Formula, Space group, Functional, Result
U2Os3Si5, C2/c, r2SCAN, states at the Fermi level per eV per atom of its element (U 6d) 0.25; states at the Fermi level per eV per atom of its element (U 5f) 1.38; states at the Fermi level per eV per atom of its element (Os 5d) 0.27; states at the Fermi level per eV per atom of its element (Si 3p) 0.12
Cu3Pd2, C2/m, r2SCAN, states at the Fermi level per eV per atom of its element (Pd 4d) 0.29; states at the Fermi level per eV per atom of its element (Cu 3d) 0.11
Sc3Ag2Al, Cmmm, r2SCAN, states at the Fermi level per eV per atom of its element (Sc 3d) 1.04; states at the Fermi level per eV per atom of its element (Ag 4d) 0.081; states at the Fermi level per eV per atom of its element (Al 3p) 0.28
Ir2RhNi, C2/m, r2SCAN, states at the Fermi level per eV per atom of its element (Ni 3d) 1.12; states at the Fermi level per eV per atom of its element (Rh 4d) 0.90; states at the Fermi level per eV per atom of its element (Ir 5d) 0.89
AlCu2, Cmcm, r2SCAN, states at the Fermi level per eV per atom of its element (Cu 3d) 0.071; states at the Fermi level per eV per atom of its element (Al 3p) 0.30
Y4PtTeSe2, P2/m, r2SCAN+rVV10, states at the Fermi level per eV per atom of its element (Y 4d) 0.84; states at the Fermi level per eV per atom of its element (Pt 5d) 0.11; states at the Fermi level per eV per atom of its element (Te 5s) 0.006; states at the Fermi level per eV per atom of its element (Te 5p) 0.083; states at the Fermi level per eV per atom of its element (Se 4p) 0.094
SnGa2Co2, P-3m1, r2SCAN, states at the Fermi level per eV per atom of its element (Co 3d) 1.02; states at the Fermi level per eV per atom of its element (Ga 4s) 0.028; states at the Fermi level per eV per atom of its element (Ga 4p) 0.18; states at the Fermi level per eV per atom of its element (Sn 5s) 0.022; states at the Fermi level per eV per atom of its element (Sn 5p) 0.17
YPd2In3, Immm, r2SCAN, states at the Fermi level per eV per atom of its element (Y 4d) 0.74; states at the Fermi level per eV per atom of its element (Pd 4d) 0.19; states at the Fermi level per eV per atom of its element (In 5s) 0.064; states at the Fermi level per eV per atom of its element (In 5p) 0.45
Na6AgCl8, Fm-3m, r2SCAN, states at the Fermi level per eV per atom of its element (Ag 4d) 2.17; states at the Fermi level per eV per atom of its element (Cl 3p) 0.50
La2Rh5As2, P4/mmm, r2SCAN, states at the Fermi level per eV per atom of its element (La 5d) 0.20; states at the Fermi level per eV per atom of its element (La 4f) 0.032; states at the Fermi level per eV per atom of its element (Rh 4d) 0.27; states at the Fermi level per eV per atom of its element (As 4s) 0.024; states at the Fermi level per eV per atom of its element (As 4p) 0.15
W2V5Nb2, P-1, r2SCAN, states at the Fermi level per eV per atom of its element (Nb 4d) 0.66; states at the Fermi level per eV per atom of its element (V 3d) 1.13; states at the Fermi level per eV per atom of its element (W 5d) 0.49
La2Fe2Co15, R-3m, r2SCAN, states at the Fermi level per eV per atom of its element (La 5d) 0.47; states at the Fermi level per eV per atom of its element (La 4f) 0.071; states at the Fermi level per eV per atom of its element (Fe 3d) 0.40; states at the Fermi level per eV per atom of its element (Co 3d) 0.68
Cr3MnMg2S8, R-3m, r2SCAN, states at the Fermi level per eV per atom of its element (Mn 3d) 0.82; states at the Fermi level per eV per atom of its element (Cr 3d) 0.058; states at the Fermi level per eV per atom of its element (S 3p) 0.21
MgNb2Co2, P4/mbm, r2SCAN, states at the Fermi level per eV per atom of its element (Nb 4d) 0.52; states at the Fermi level per eV per atom of its element (Co 3d) 0.42
Al5Rh6Ti, Cmmm, r2SCAN, states at the Fermi level per eV per atom of its element (Ti 3d) 0.74; states at the Fermi level per eV per atom of its element (Rh 4d) 0.47; states at the Fermi level per eV per atom of its element (Al 3p) 0.18
Pd4BaB, P6/mmm, r2SCAN, states at the Fermi level per eV per atom of its element (Ba 5d) 0.19; states at the Fermi level per eV per atom of its element (Pd 4d) 0.16; states at the Fermi level per eV per atom of its element (B 2p) 0.30
Pt2Y5Ge5, C2/m, r2SCAN, states at the Fermi level per eV per atom of its element (Y 4d) 0.34; states at the Fermi level per eV per atom of its element (Pt 5d) 0.21; states at the Fermi level per eV per atom of its element (Ge 4s) 0.031; states at the Fermi level per eV per atom of its element (Ge 4p) 0.28
GaPd2Sr2, Fdd2, r2SCAN, states at the Fermi level per eV per atom of its element (Sr 4d) 0.39; states at the Fermi level per eV per atom of its element (Pd 4d) 0.20; states at the Fermi level per eV per atom of its element (Ga 4s) 0.031; states at the Fermi level per eV per atom of its element (Ga 4p) 1.06
Au5CuMn, P4/mmm, r2SCAN, states at the Fermi level per eV per atom of its element (Mn 3d) 0.18; states at the Fermi level per eV per atom of its element (Cu 3d) 0.058; states at the Fermi level per eV per atom of its element (Au 5d) 0.066
Pd2TaTe3, P21/m, r2SCAN+rVV10, states at the Fermi level per eV per atom of its element (Pd 4d) 0.28; states at the Fermi level per eV per atom of its element (Ta 5d) 0.38; states at the Fermi level per eV per atom of its element (Te 5s) 0.007; states at the Fermi level per eV per atom of its element (Te 5p) 0.36
Y3Mg2Ir3Zn, Amm2, r2SCAN, states at the Fermi level per eV per atom of its element (Y 4d) 0.55; states at the Fermi level per eV per atom of its element (Ir 5d) 0.28; states at the Fermi level per eV per atom of its element (Zn 3d) 0.010
Sc2YCaS4, P2/m, r2SCAN, states at the Fermi level per eV per atom of its element (Ca 3d) 0.26; states at the Fermi level per eV per atom of its element (Y 4d) 0.67; states at the Fermi level per eV per atom of its element (Sc 3d) 1.14; states at the Fermi level per eV per atom of its element (S 3p) 0.062
La2MgIr4Ga3, P-4m2, r2SCAN, states at the Fermi level per eV per atom of its element (La 5d) 0.47; states at the Fermi level per eV per atom of its element (La 4f) 0.057; states at the Fermi level per eV per atom of its element (Ir 5d) 0.33; states at the Fermi level per eV per atom of its element (Ga 4s) 0.060; states at the Fermi level per eV per atom of its element (Ga 4p) 0.34
Ti2CoIr2CuGa2, P-4m2, r2SCAN, states at the Fermi level per eV per atom of its element (Ti 3d) 0.87; states at the Fermi level per eV per atom of its element (Co 3d) 0.47; states at the Fermi level per eV per atom of its element (Ir 5d) 0.40; states at the Fermi level per eV per atom of its element (Cu 3d) 0.27; states at the Fermi level per eV per atom of its element (Ga 4s) 0.032; states at the Fermi level per eV per atom of its element (Ga 4p) 0.35